First-principles data

PET-OMat-S (machine-learned potential) gives In3GaSb4 (space group P-4m2, no. 115) a lowest optical-branch frequency at the BZ center (negative for an imaginary mode) of 31.43 cm⁻¹, a mean κ_lat (T = 300 K) of 8.161 W/mK, a κ_L (⊥ c, 300 K) of 8.455 W/mK, a lattice thermal conductivity in the c direction at 300 K of 7.571 W/mK and an average κ_L at 300 K (isotopically pure) of 8.208 W/mK.